{"compound": "hexagonal ScNbN2", "space_group": "No. 194", "method": "r²SCAN", "bulk modulus B [GPa]": 279}
{"compound": "monoclinic Sc2Ti3IrO12", "space_group": "No. 13", "method": "r2SCAN+U", "magnetic moment per atom [μB per atom]": 0.00}
{"compound": "YNiNbO5", "space_group": "P1", "method": "r2SCAN+U", "V/N [Å3/atom]": 11.7}
{"compound": "TiPt6In", "space_group": "Fm-3m", "method": "r²SCAN", "enthalpy of formation [eV per atom]": -0.67}
{"compound": "orthorhombic NiFe2O4", "space_group": "No. 24", "method": "LDA+U, by the generalised Bloch theorem", "GBT spin-spiral energy gain ΔE vs. the lowest collinear state [meV per magnetic atom]": 9.8}
{"compound": "monoclinic CoNi3Si4", "space_group": "No. 6", "method": "r²SCAN", "V/N [Å3/atom]": 11.8}
{"compound": "rhombohedral Ca2SnPF3", "space_group": "No. 166", "method": "r²SCAN", "V/N [Å3/atom]": 17.5}
{"compound": "LaScC2", "space_group": "C2/m", "method": "r2SCAN+rVV10", "enthalpy of formation [eV per atom]": -0.33}
{"compound": "monoclinic Na5LiB6O12", "space_group": "No. 5", "method": "r²SCAN", "shear modulus [GPa]": 22, "Young's modulus E [GPa]": 59}
{"compound": "tetragonal NbV5Au2", "space_group": "No. 115", "method": "r²SCAN", "magnetic moment per atom [μB per atom]": 0.00}
{"compound": "Co2SnBr6", "space_group": "I4mm", "method": "r2SCAN+rVV10", "maximum local magnetic moment [μB]": 2.47, "Js [T]": 0.00, "energy change from FM to the most stable non-FM ordering [meV per magnetic atom]": -142}
{"compound": "InThMo2N5", "space_group": "R3", "method": "r²SCAN", "magnetic moment per atom [μB per atom]": 0.00}
{"compound": "monoclinic Cu5Ti5Ta4VO25", "space_group": "No. 4", "method": "r²SCAN", "bulk modulus B [GPa]": 74}
{"compound": "orthorhombic GeS2", "space_group": "No. 63", "method": "HSE06", "calculated band-gap energy [eV]": 0.00, "lab value": "GeS2 (amorphous): optical gap = 3.2 eV (298 K, approximate)"}
{"compound": "triclinic NiSb2Te5", "space_group": "No. 1", "method": "r2SCAN+rVV10", "enthalpy of formation [eV per atom]": -0.13}
{"compound": "orthorhombic NaYAu2As2", "space_group": "No. 58", "system": "(031) surface plane", "method": "r2SCAN+rVV10", "valence band maximum below the vacuum level [eV]": 4.28}